Calculated properties

* Os4ZnGa6Si (P2): r2SCAN high-frequency dielectric constant ε$_{∞}$ (r2SCAN) 22.03
* ordered Sn$_{0.5}$Si$_{0.5}$OF$_{2}$ (Cmme), (001) face: band alignment in G0W0 (on r²SCAN's bands) (remark: the crystal distorts in a learned potential) G₀W₀ ionisation potential (IP) 12.44 eV, EA (G0W0, most stable surface) 4.57 eV
* Na2Sc3Cu4Sn4 (R-3m): r²SCAN+rVV10 average volume per atom 20 Å³ per atom
* Mg2NiCuZn2 (C2/m): HSE06 ρ$_{calc}$ 5.58 g/cm3, ΔE vs. competing phases 7 meV per atom
* Bi$_{3}$Ga$_{5}$O$_{12}$ (Ia$\bar{3}$d): a learned potential, on slabs that it relaxed and DFT didn't ⟨γ⟩_Wulff (MLIP-relaxed slabs, not DFT-relaxed) 1.23 J m-2, surface area share of the dominant form in the equilibrium morphology (slabs relaxed by ML potential, not DFT) 45 %, flatness of the equilibrium crystal shape from slabs relaxed with a machine-learning potential rather than DFT 1, elongation of the equilibrium crystal shape from slabs relaxed with a machine-learned potential rather than DFT 1, sphericity of the equilibrium crystal shape from slabs relaxed with a machine-learning potential rather than DFT 0.96
* Nb$_{4}$Pd$_{7}$Mo$_{8}$Se$_{8}$S$_{16}$ (R3m): r2SCAN shear modulus μ 36 GPa, elastic modulus (E) 94 GPa
* V$_{15}$RhB$_{16}$ (Pmm2): r2SCAN net magnetic moment μ 0.0 Bohr magnetons per atom
* La$_{6}$ReO$_{12}$ (R$\bar{3}$): r2SCAN surface energy weighted by Wulff facet area fractions 0.68 J m-2, area fraction of the dominant facet family in the Wulff shape 72 %, degree of flatness of the equilibrium particle shape 1, Wulff shape elongation 1.05, sphericity (Wulff construction) 0.86, formation energy of a 5-nanometer particle -3.245 eV per atom